DFT results

K<sub>2</sub>PbSnAs<sub>2</sub> [P3m1], neutral antisite tin on the arsenic sublattice (next to 3 Sn), 24-atom host supercell by r²SCAN => mean outward shift of the defect site's first shell of neighbours 0.091 Å, largest shift of a host atom 0.095 Å
Sr<sub>2</sub>Ni<sub>4</sub>SnSb<sub>3</sub> [P-4m2], neutral nickel vacancy (site 2 of 3), 30-atom host supercell by r²SCAN => mean outward shift of the defect site's first shell of neighbours 0.052 Å, largest shift of a host atom 0.116 Å
In3Ga5N8 [Pm], neutral In vacancy (site 2 of 3), 32-atom cell by HSE06 => mean outward shift of the defect site's first shell of neighbours 0.127 Å, largest shift of a host atom 0.236 Å
ordered In<sub>0.6</sub>Al<sub>0.4</sub>P [Cm], neutral aluminum vacancy (site 1 of 2), 30-atom host supercell by r²SCAN => mean outward shift of the defect site's first shell of neighbours -0.662 Å, largest shift of a host atom 2.249 Å